Computed values

Formula  Symmetry  Case  Method  Remark  Shortest Si-C bond (at the C core) [Å]  Longest Si-C bond (at the C core) [Å]  C-C bond length (at the C core) [Å]
SiC  F-43m  90° Shockley partial, Burgers vector 1/6⟨112⟩, line along ⟨110⟩, glide plane (111), core structure: glide set, with the single-period reconstruction, dipole array with cores 15 Å apart  r2SCAN  not checked against measurements  1.82  1.99  1.71